Relaxed structures from a DFT study of a regular Zr-O bond near the interface of amorphous ZrO2 on amorphous Al2O3

They can include metastable forms and reference structures, such as a clean host or a free molecule. Learned potentials proposed many of the starting structures, and made any amorphous part.

A reaction's end (Al52H2O158Zr40), relaxed in r2SCAN:
252
Lattice="11 0 0 0 11 0 0 0 23.5601" pbc="T T T"
O 0.698 4.495 0.12
Al 3.282 7.121 0.063
Zr 0.021 6.542 0.152
Zr 4.614 2.251 0.425
Zr 1.105 9.449 0.363
O 9.6 3.087 0.498
O 3.725 5.395 0.533
O 7.081 7.224 0.52
O 2.305 0.137 0.56
Zr 8.116 1.793 0.809
O 10.091 8.266 1.049
Zr 4.468 9.975 1.016
Zr 8.038 8.884 1.06
O 1.665 7.537 1.252
O 4.373 7.761 1.394
O 8.575 10.932 1.418
O 0.832 1.918 1.65
O 7.443 4.954 1.595
O 6.3 9.79 1.734
Zr 5.354 5.776 1.864
O 4.35 1.064 1.988
O 4.997 3.667 1.998
Zr 10.988 3.785 2.145
O 10.224 5.839 2.105
O 0.769 9.779 2.378
O 6.964 1.634 2.588
O 3.337 9.864 2.692
Zr 2.066 0.577 2.755
O 1.625 4.301 3.02
Zr 10.658 8.015 3.056
O 8.491 8.931 3.114
Zr 2.974 7.917 3.218
Zr 8.284 5.313 3.411
O 3.945 6.136 3.358
O 6.649 6.681 3.365
Zr 7.396 10.782 3.386
Zr 5.164 2.393 3.601
O 9.478 3.552 3.556
O 1.278 6.997 3.873
O 3.271 1.602 4.095
O 6.939 3.917 4.235
O 9.016 0.657 4.277
O 9.397 6.937 4.383
O 0.956 0.712 4.454
O 6.086 9.606 4.473
Zr 2.622 5.007 4.567
O 4.382 3.927 4.695
Zr 7.457 7.935 4.866
O 10.964 8.932 4.945
Zr 8.34 2.474 5.038
O 3.429 8.403 5.123
O 6.439 1.471 5.155
O 1.773 3.408 5.592
Zr 10.415 10.779 5.555
O 7.53 5.972 5.709
O 8.57 9.501 5.716
Zr 2.314 1.424 5.955
Zr 5.802 4.782 5.989
Zr 10.882 7.124 6.08
Zr 4.746 9.463 6.137
O 10.193 5.121 6.237
O 1.599 5.928 6.17
O 4.125 0.435 6.277
O 10.058 1.942 6.29
O 4.167 5.95 6.462
O 6.459 8.308 6.637
O 7.737 3.429 6.731
O 1.278 10.873 6.777
O 4.858 3.287 7.192
Zr 0.75 4.131 7.199
Zr 5.741 1.437 7.422
Zr 8.511 5.216 7.538
O 1.103 8.105 7.455
O 7.78 0.809 7.593
Zr 7.769 9.691 7.558
Zr 2.873 6.92 7.693
O 9.473 7.201 7.667
O 9.923 10.452 7.652
O 1.648 2.359 7.877
O 5.8 10.373 7.91
O 6.438 5.303 7.971
O 3.738 8.778 7.975
Zr 9.554 1.641 8.247
O 10.041 3.75 8.428
Zr 0.783 9.875 8.465
O 1.542 5.467 8.552
O 3.991 1.019 8.883
Zr 5.103 4.244 9.038
O 6.176 2.438 9.215
O 4.096 6.094 9.447
O 8.215 8.978 9.386
O 0.094 0.872 9.513
O 8.582 5.561 9.59
Zr 4.319 10.075 9.555
H 9.034 10.716 9.707
Zr 2.245 1.796 9.778
O 3.224 3.667 9.798
O 2.202 10.442 9.847
H 8.628 0.315 9.933
Zr 9.484 7.406 9.904
O 8.913 2.245 10.136
O 0.006 8.784 10.053
O 5.76 8.536 10.213
O 2.264 7.44 10.304
Zr 2.116 5.353 10.5
Zr 9.617 4.074 10.645
O 5.91 10.991 10.633
O 0.835 3.718 10.656
Zr 5.637 1.913 11.117
O 5.615 4.066 11.078
O 10.684 6.072 11.109
Zr 4.473 7.295 11.117
Zr 7.302 9.601 11.2
O 3.721 1.581 11.449
Zr 10.209 0.873 11.474
O 3.668 9.149 11.486
O 8.517 7.883 11.64
Zr 1.56 8.975 11.59
O 1.299 1.448 11.784
O 8.222 0.342 12.002
O 8.265 4.484 12.175
O 3.25 5.928 12.215
O 6.198 6.582 12.21
O 10.19 2.741 12.292
Al 6.54 4.848 12.294
O 10.948 10.134 12.31
Al 0.902 3.184 12.384
Al 2.754 1.226 12.92
Al 10.791 6.296 12.889
O 6.475 2.127 12.953
O 1.144 7.479 13.044
Al 7.58 7.361 13.13
O 0.704 4.797 13.223
O 6.94 9.11 13.159
O 2.116 10.475 13.413
Al 8.12 1.351 13.545
O 2.248 2.911 13.553
O 9.129 6.331 13.711
O 4.258 0.643 13.828
Al 2.755 6.6 13.819
O 9.832 0.761 13.881
O 6.629 4.641 14.058
O 3.57 8.194 14.142
Al 0.33 10.694 14.076
Al 8.417 4.567 14.151
Al 5.626 1.54 14.415
Al 3.588 10.017 14.432
O 8.65 2.836 14.481
O 7.03 0.474 14.738
O 4.393 5.875 14.667
Al 6.858 9.702 14.84
Al 1.542 4.087 14.851
O 6.789 7.333 14.907
O 0.868 1.21 15.089
Al 10.232 2.133 15.106
Al 4.922 7.541 15.189
Al 5.407 4.624 15.312
O 1.961 5.832 15.261
O 5.191 9.497 15.448
O 10.825 9.646 15.403
O 10.842 3.839 15.495
O 5.219 2.829 15.567
O 8.237 9.183 15.818
O 8.431 5.217 15.973
O 3.062 10.788 15.955
Al 8.21 7.312 16.087
Al 2.198 1.333 16.232
O 2.4 3.192 16.178
O 9.985 7.083 16.391
O 9.646 1.224 16.514
Al 9.327 10.422 16.54
Al 10.245 5.191 16.612
Al 0.06 8.457 16.687
O 4.32 7.364 16.854
Al 2.265 6.248 17
O 5.85 4.892 17.066
Al 4.348 10.301 17.173
Al 5.496 2.415 17.334
O 1.629 7.917 17.337
O 5.282 0.743 17.438
O 7.241 2.848 17.536
Al 7.64 4.655 17.503
O 0.717 5.498 17.543
O 7.355 7.165 17.671
Al 8.504 1.654 17.751
O 10.342 9.69 17.818
O 8.018 10.974 17.805
O 2.472 1.539 17.941
Al 2.522 3.383 17.97
Al 5.612 7.628 18.001
O 9.572 4.366 18.106
O 3.187 5.176 18.088
O 5.542 9.351 18.201
O 2.975 10.066 18.389
O 4.394 3.16 18.594
Al 4.899 4.98 18.64
Al 2.132 8.652 18.873
Al 6.897 10.227 18.898
O 1.145 3.535 19.136
Al 0.133 5.041 19.216
O 7.598 5.111 19.245
O 9.114 2.054 19.327
Al 2.669 0.495 19.445
O 5.31 6.587 19.363
Al 10.678 10.367 19.422
Al 7.999 6.949 19.452
O 0.84 0.621 19.738
O 9.73 6.841 19.652
O 7.661 8.834 19.701
Al 8.794 3.833 19.773
O 0.677 8.978 19.839
O 1.116 6.23 20.16
O 3.045 7.907 20.154
O 6.681 0.417 20.268
Al 0.972 2.293 20.384
O 2.726 1.987 20.475
O 5.328 4.432 20.453
Al 3.956 3.203 20.571
Al 0.001 7.542 20.595
O 9.43 10.779 20.571
Al 8.24 1.274 20.715
O 10.235 4.238 20.733
O 3.732 10.623 20.753
Al 2.684 6.298 20.993
O 7.815 3.04 21.057
Al 5.703 6.077 21.18
O 7.257 6.944 21.178
O 2.962 4.514 21.334
Al 5.255 0.283 21.438
Al 7.231 8.681 21.406
Al 3.95 8.869 21.374
O 5.047 2.216 21.584
O 5.647 9.355 21.702
Al 6.352 3.459 21.841
O 4.308 6.945 21.934
O 0.411 2.393 22.086
O 0.046 8.059 22.299
Al 9.496 10.617 22.322
O 8.427 0.997 22.487
Al 10.318 3.844 22.536
O 6.352 5.064 22.604
O 1.933 6.34 22.644
O 8.382 9.276 22.599
O 9.388 5.493 22.936
O 3.09 8.916 23.026
Al 2.464 4.535 23.103
O 0.031 10.946 23.074
O 5.086 0.354 23.217
O 2.73 2.762 23.429
Al 1.243 1.517 23.478
O 6.559 2.7 23.5
Al 7.727 5.683 23.525

A reaction's end (Al52H2O158Zr40), relaxed in r2SCAN:
252
Lattice="11 0 0 0 11 0 0 0 23.5601" pbc="T T T"
O 0.7 4.494 0.12
Al 3.282 7.12 0.053
Zr 0.024 6.537 0.154
Zr 4.614 2.27 0.425
Zr 1.103 9.451 0.356
O 2.305 0.138 0.549
O 9.603 3.087 0.5
O 3.724 5.398 0.526
O 7.079 7.214 0.532
Zr 8.11 1.804 0.802
Zr 4.461 9.98 0.991
O 10.087 8.256 1.058
Zr 8.041 8.872 1.065
O 1.665 7.541 1.244
O 4.374 7.766 1.381
O 8.562 10.937 1.42
O 7.455 4.947 1.603
O 0.837 1.916 1.651
O 6.29 9.778 1.727
Zr 5.363 5.786 1.862
O 4.327 1.089 1.986
O 5.004 3.69 1.989
O 10.241 5.829 2.109
Zr 10.981 3.779 2.16
O 0.777 9.781 2.371
O 6.952 1.651 2.578
O 3.346 9.874 2.669
Zr 2.07 0.577 2.753
O 1.621 4.287 3.037
Zr 10.68 8 3.058
O 8.488 8.943 3.123
Zr 2.991 7.926 3.197
Zr 7.38 10.796 3.342
Zr 8.285 5.305 3.428
O 3.952 6.147 3.354
O 6.654 6.678 3.373
Zr 5.142 2.417 3.602
O 9.475 3.534 3.577
O 1.313 6.985 3.856
O 3.276 1.582 4.122
O 6.951 3.93 4.267
O 8.961 0.623 4.351
O 9.411 6.935 4.379
O 0.946 0.713 4.451
O 6.138 9.649 4.515
Zr 2.607 5.04 4.57
O 4.372 3.956 4.69
Zr 7.471 7.95 4.877
O 0.013 8.934 4.925
O 6.357 1.54 5.147
Zr 8.322 2.462 5.095
O 3.472 8.452 5.087
O 1.796 3.419 5.609
Zr 10.425 10.76 5.56
O 7.525 5.998 5.729
O 8.67 9.374 5.785
Zr 2.292 1.423 5.961
Zr 5.779 4.828 5.987
Zr 10.857 7.149 6.11
O 1.572 5.949 6.18
Zr 4.75 9.462 6.173
O 4.11 0.433 6.342
O 10.133 2.011 6.298
O 10.176 5.146 6.252
O 4.145 5.987 6.452
O 6.474 8.345 6.669
O 7.759 3.442 6.773
O 1.268 10.859 6.782
O 4.871 3.306 7.189
Zr 0.727 4.122 7.189
O 7.811 0.851 7.265
Zr 5.751 1.454 7.352
O 1.092 8.128 7.469
Zr 8.505 5.235 7.56
Zr 7.8 9.716 7.572
Zr 2.84 6.929 7.724
O 9.472 7.208 7.714
O 9.901 10.512 7.657
O 1.641 2.344 7.899
O 6.428 5.327 7.969
O 3.762 8.78 7.971
O 5.854 10.434 7.987
Zr 9.509 1.666 8.211
O 10.035 3.768 8.443
Zr 0.743 9.908 8.499
O 1.53 5.446 8.551
O 4.022 1.052 8.985
Zr 5.131 4.233 9.035
O 6.234 2.383 9.198
O 4.114 6.07 9.43
O 8.324 9.09 9.433
H 7.56 0.608 9.546
O 0.015 0.815 9.514
H 8.117 0.117 9.578
O 8.564 5.566 9.612
Zr 4.314 10.082 9.573
Zr 2.242 1.816 9.804
O 3.247 3.671 9.775
O 2.193 10.461 9.846
Zr 9.487 7.41 9.927
O 8.969 2.235 10.139
O 0.045 8.743 10.065
O 2.293 7.423 10.249
O 5.779 8.527 10.171
Zr 2.141 5.34 10.489
O 0.862 3.704 10.662
Zr 9.622 4.078 10.65
O 5.77 10.938 10.844
Zr 5.567 1.907 11.094
O 5.63 4.063 11.06
O 10.682 6.064 11.114
Zr 4.495 7.285 11.086
Zr 7.298 9.608 11.196
Zr 10.211 0.885 11.472
O 3.663 1.679 11.5
O 3.663 9.119 11.473
O 8.493 7.87 11.636
Zr 1.559 8.956 11.591
O 1.278 1.441 11.8
O 8.249 0.328 11.946
O 8.267 4.482 12.177
O 3.255 5.937 12.202
O 6.194 6.574 12.207
O 10.188 2.756 12.304
Al 6.543 4.84 12.287
O 10.952 10.121 12.302
Al 0.899 3.19 12.396
O 6.467 2.109 12.913
Al 10.787 6.292 12.892
Al 2.726 1.23 12.952
O 1.145 7.472 13.034
Al 7.572 7.357 13.133
O 0.704 4.803 13.23
O 6.956 9.105 13.164
O 2.111 10.466 13.416
Al 8.111 1.343 13.514
O 2.226 2.912 13.577
O 9.125 6.329 13.713
O 4.243 0.645 13.833
Al 2.762 6.594 13.814
O 9.818 0.751 13.869
O 6.623 4.629 14.051
Al 8.413 4.559 14.149
O 3.563 8.191 14.147
Al 0.318 10.68 14.065
Al 5.622 1.542 14.39
Al 3.583 10.014 14.435
O 8.634 2.824 14.469
O 7.024 0.473 14.714
O 4.389 5.87 14.661
Al 6.852 9.704 14.836
Al 1.528 4.091 14.86
O 6.78 7.322 14.908
O 0.857 1.198 15.083
Al 10.217 2.125 15.093
Al 4.917 7.538 15.188
Al 5.403 4.619 15.307
O 1.96 5.833 15.26
O 5.187 9.496 15.448
O 10.812 9.638 15.399
O 10.825 3.835 15.491
O 5.218 2.821 15.559
O 8.225 9.181 15.822
O 8.424 5.21 15.972
O 3.056 10.788 15.958
Al 8.201 7.311 16.086
Al 2.184 1.33 16.233
O 2.386 3.189 16.184
O 9.975 7.08 16.394
O 9.639 1.221 16.507
Al 9.32 10.42 16.539
Al 10.236 5.189 16.611
Al 0.052 8.454 16.686
O 4.31 7.356 16.852
Al 2.264 6.25 16.999
O 5.843 4.888 17.062
Al 4.34 10.303 17.176
Al 5.493 2.411 17.329
O 1.62 7.916 17.337
O 5.282 0.738 17.455
O 7.238 2.847 17.535
Al 7.631 4.655 17.503
O 0.714 5.495 17.537
Al 8.502 1.655 17.748
O 7.346 7.162 17.67
O 10.338 9.691 17.816
O 8.013 10.975 17.803
O 2.466 1.537 17.942
Al 2.518 3.38 17.971
Al 5.603 7.625 17.998
O 9.57 4.367 18.109
O 3.18 5.175 18.09
O 5.53 9.347 18.2
O 2.967 10.065 18.391
O 4.391 3.159 18.592
Al 4.894 4.978 18.638
Al 2.122 8.652 18.872
Al 6.883 10.234 18.891
O 1.14 3.533 19.136
Al 0.131 5.038 19.212
O 7.594 5.112 19.244
O 9.113 2.053 19.324
Al 2.664 0.495 19.445
O 5.304 6.585 19.361
Al 10.672 10.367 19.422
Al 7.991 6.954 19.45
O 0.835 0.62 19.739
O 9.72 6.849 19.653
O 7.648 8.841 19.697
Al 8.792 3.835 19.771
O 0.67 8.978 19.841
O 3.041 7.908 20.149
O 1.109 6.232 20.155
O 6.676 0.419 20.268
Al 0.967 2.292 20.384
O 2.721 1.987 20.475
O 5.325 4.433 20.452
Al 3.952 3.203 20.568
Al 10.993 7.542 20.596
O 9.425 10.777 20.572
Al 8.236 1.274 20.712
O 10.233 4.239 20.733
O 3.733 10.626 20.752
Al 2.679 6.298 20.985
O 7.812 3.04 21.052
Al 5.701 6.08 21.178
O 7.25 6.952 21.176
O 2.958 4.516 21.328
Al 5.252 0.291 21.439
Al 7.226 8.689 21.404
Al 3.948 8.87 21.367
O 5.044 2.22 21.581
O 5.641 9.361 21.714
Al 6.349 3.465 21.832
O 4.305 6.948 21.928
O 0.408 2.392 22.086
O 0.04 8.059 22.301
Al 9.489 10.618 22.323
O 8.421 0.999 22.486
Al 10.32 3.844 22.537
O 6.354 5.069 22.601
O 1.93 6.342 22.637
O 8.375 9.275 22.605
O 9.389 5.492 22.938
O 3.086 8.918 23.018
Al 2.462 4.538 23.099
O 0.021 10.947 23.078
O 5.094 0.372 23.219
O 2.729 2.766 23.423
Al 1.244 1.521 23.477
O 6.56 2.711 23.492
Al 7.73 5.674 23.532

A reaction's end (Al52H2O158Zr40), relaxed in r2SCAN:
252
Lattice="11 0 0 0 11 0 0 0 23.5601" pbc="T T T"
O 0.691 4.495 0.121
Zr 0.013 6.542 0.15
Al 3.275 7.12 0.069
Zr 4.607 2.251 0.426
Zr 1.097 9.447 0.367
O 9.592 3.088 0.5
O 3.716 5.391 0.535
O 7.075 7.233 0.522
O 2.296 0.134 0.562
Zr 8.108 1.788 0.818
O 10.085 8.264 1.046
Zr 4.464 9.974 1.025
Zr 8.033 8.896 1.063
O 1.657 7.532 1.26
O 4.366 7.757 1.402
O 8.576 10.929 1.411
O 0.825 1.916 1.649
O 7.431 4.956 1.597
O 6.295 9.798 1.743
Zr 5.34 5.77 1.867
O 4.334 1.06 1.988
O 4.986 3.66 2.003
Zr 10.978 3.781 2.14
O 10.218 5.84 2.104
O 0.761 9.769 2.384
O 6.949 1.619 2.58
O 3.328 9.856 2.696
Zr 2.062 0.573 2.752
O 1.613 4.288 3.026
Zr 10.643 7.997 3.051
O 8.482 8.914 3.11
Zr 2.958 7.908 3.222
Zr 8.27 5.301 3.415
O 3.928 6.128 3.362
O 6.627 6.666 3.374
Zr 7.382 10.773 3.418
O 9.464 3.548 3.549
Zr 5.158 2.379 3.6
O 1.261 6.98 3.886
O 3.265 1.591 4.098
O 9.04 0.664 4.228
O 6.919 3.894 4.232
O 0.951 0.702 4.45
O 9.389 6.917 4.385
O 6.049 9.575 4.459
Zr 2.612 4.99 4.571
O 4.37 3.913 4.697
Zr 7.442 7.921 4.858
O 10.942 8.908 4.949
Zr 8.323 2.455 5.016
O 6.463 1.409 5.114
O 3.399 8.391 5.131
Zr 10.405 10.762 5.526
O 1.764 3.392 5.602
O 7.533 5.942 5.693
O 8.522 9.543 5.667
Zr 2.305 1.406 5.954
Zr 5.788 4.78 5.985
Zr 10.891 7.092 6.065
Zr 4.73 9.443 6.136
O 10.207 5.068 6.249
O 1.605 5.907 6.186
O 4.118 0.423 6.276
O 10.033 1.887 6.288
O 4.167 5.944 6.475
O 6.443 8.286 6.617
O 7.759 3.397 6.726
O 1.262 10.856 6.773
O 4.876 3.274 7.186
Zr 0.763 4.11 7.228
Zr 5.691 1.409 7.474
Zr 8.515 5.183 7.52
O 1.094 8.092 7.455
Zr 7.745 9.692 7.535
O 7.729 0.793 7.645
O 9.483 7.169 7.621
O 9.899 10.437 7.631
Zr 2.864 6.912 7.71
O 1.659 2.336 7.874
O 5.77 10.34 7.915
O 6.45 5.285 7.954
O 3.724 8.76 7.988
Zr 9.532 1.569 8.212
O 10.057 3.679 8.483
Zr 0.753 9.858 8.457
O 1.553 5.446 8.573
O 3.955 0.988 8.879
Zr 5.123 4.238 9.04
O 6.096 2.406 9.263
O 8.144 8.876 9.282
O 0.065 0.915 9.507
O 4.123 6.079 9.463
O 8.585 5.552 9.559
Zr 4.312 10.063 9.572
Zr 2.2 1.769 9.784
O 3.256 3.631 9.785
O 2.163 10.431 9.848
Zr 9.462 7.41 9.858
O 8.664 2.314 10.019
O 0.017 8.745 10.051
O 5.775 8.577 10.23
H 9.056 10.678 10.197
O 2.277 7.408 10.298
Zr 2.197 5.314 10.512
H 8.143 1.747 10.618
Zr 9.673 4.136 10.649
O 5.884 0.025 10.659
O 0.884 3.712 10.675
O 5.626 4.09 11.085
O 10.636 6.046 11.112
Zr 4.532 7.313 11.111
Zr 7.437 9.747 11.102
Zr 5.532 1.934 11.184
Zr 10.195 0.685 11.474
O 3.633 1.561 11.455
O 3.651 9.142 11.484
O 8.525 7.938 11.58
Zr 1.565 8.92 11.577
O 1.242 1.391 11.805
O 8.127 0.598 11.984
O 10.112 2.678 12.124
O 8.286 4.516 12.167
O 3.273 5.92 12.226
O 6.223 6.612 12.205
Al 6.558 4.871 12.299
Al 0.822 3.126 12.377
O 10.912 10.039 12.383
Al 2.694 1.21 12.94
Al 10.777 6.286 12.888
O 6.398 2.227 12.995
O 1.157 7.432 13.029
Al 7.6 7.451 13.081
O 7.056 9.216 13.109
O 0.585 4.736 13.24
O 2.095 10.469 13.432
O 2.188 2.9 13.542
Al 8.108 1.457 13.559
O 9.12 6.391 13.699
O 4.231 0.672 13.829
Al 2.788 6.602 13.825
O 9.821 0.775 13.876
Al 8.427 4.633 14.15
O 6.644 4.688 14.066
O 3.57 8.21 14.138
Al 0.318 10.69 14.107
Al 5.592 1.569 14.441
Al 3.586 10.03 14.431
O 8.695 2.903 14.464
O 7.027 0.54 14.738
O 4.404 5.91 14.676
Al 1.515 4.076 14.846
Al 6.881 9.756 14.799
O 6.799 7.399 14.867
O 0.858 1.206 15.111
Al 10.233 2.14 15.13
O 1.956 5.819 15.241
Al 4.942 7.586 15.179
Al 5.417 4.658 15.315
O 5.208 9.536 15.407
O 10.815 9.659 15.434
O 5.204 2.872 15.579
O 10.848 3.83 15.551
O 8.229 9.223 15.822
O 8.434 5.246 15.972
O 3.058 10.788 15.959
Al 8.207 7.353 16.07
Al 2.2 1.335 16.242
O 2.401 3.19 16.17
O 9.979 7.102 16.394
O 9.625 1.238 16.52
Al 10.237 5.206 16.622
Al 9.319 10.437 16.561
Al 0.053 8.469 16.71
O 4.342 7.416 16.843
Al 2.245 6.252 16.985
O 5.855 4.926 17.07
Al 4.353 10.315 17.171
Al 5.49 2.442 17.334
O 1.631 7.927 17.335
O 5.27 0.771 17.404
O 7.236 2.874 17.536
Al 7.64 4.684 17.505
O 0.708 5.519 17.548
O 7.362 7.186 17.665
Al 8.489 1.673 17.761
O 10.329 9.699 17.839
O 8.014 10.992 17.824
O 2.471 1.549 17.948
Al 2.522 3.393 17.962
Al 5.623 7.653 18
O 9.564 4.386 18.114
O 3.187 5.194 18.064
O 5.552 9.379 18.201
O 2.982 10.076 18.393
O 4.388 3.181 18.594
Al 4.895 5.004 18.637
Al 2.14 8.66 18.873
Al 6.906 10.234 18.916
O 1.147 3.549 19.134
Al 0.13 5.053 19.221
O 9.106 2.072 19.332
O 7.594 5.13 19.25
O 5.311 6.608 19.361
Al 10.68 10.377 19.436
Al 2.668 0.504 19.45
Al 8.001 6.961 19.455
O 0.839 0.634 19.741
O 9.732 6.855 19.656
O 7.661 8.839 19.711
Al 8.788 3.851 19.779
O 0.685 8.989 19.841
O 1.117 6.239 20.162
O 3.046 7.913 20.158
O 6.678 0.429 20.276
Al 0.973 2.307 20.384
O 2.726 1.998 20.477
O 5.323 4.447 20.451
Al 3.955 3.214 20.57
Al 0.005 7.553 20.596
O 9.428 10.793 20.578
Al 8.237 1.289 20.722
O 10.235 4.249 20.735
O 3.727 10.63 20.762
Al 2.682 6.305 20.999
O 7.814 3.057 21.067
Al 5.701 6.086 21.182
O 7.256 6.948 21.184
O 2.957 4.521 21.334
Al 5.25 0.29 21.444
Al 7.228 8.683 21.416
Al 3.945 8.874 21.382
O 5.044 2.226 21.586
O 5.644 9.36 21.704
Al 6.348 3.467 21.85
O 4.303 6.949 21.939
O 0.404 2.397 22.084
O 0.048 8.065 22.3
Al 9.488 10.627 22.329
O 8.417 1.005 22.491
Al 10.308 3.844 22.537
O 6.341 5.072 22.61
O 1.927 6.342 22.648
O 8.382 9.28 22.599
O 9.379 5.494 22.939
O 3.084 8.916 23.034
Al 2.457 4.534 23.103
O 0.027 10.95 23.075
O 5.078 0.356 23.221
O 2.723 2.761 23.428
Al 1.234 1.515 23.476
O 6.552 2.703 23.505
Al 7.718 5.691 23.529
